Computed values

Ce5Y3N8 (R-3m) was studied in r2SCAN meta-GGA, where its electronic density of states at the Fermi level N(EF) equals 0.74 per eV per atom.
Within r2SCAN meta-GGA, BaPt5Si12 (C2/m) is found to have an electronic density of states at the Fermi level N(EF) of 0.17 per eV per atom.